First-principles data

monoclinic AgK₂F₄(010) surface, F termination above K
functional: r²SCAN
surface energy γ: 0.4 J m⁻²

GaMgNd(101̄0) surface [P6̄2m, hexagonal], Nd termination above Ga
functional: r²SCAN
scalar surface stress ½ Tr f (positive if tensile): 0.8 N/m

Na₂S₂O₆·2H₂O(011) surface [Pnma, orthorhombic], H termination above O, from the bulk band edges
functional: r²SCAN
CBM depth below vacuum: 1.1 eV

SmRbO₂ [R3̄m, rhombohedral], O vacancy (VO)
functional: DD-RSH-CAM
remark: further charges may be stable; 4f levels left out
ε(+1/+2) − E_v: 3.86 eV
E_c − ε(+1/+2): 2.66 eV
ε(0/+1) − E_v: 5.28 eV
donor ionization energy (0/+1): 1.25 eV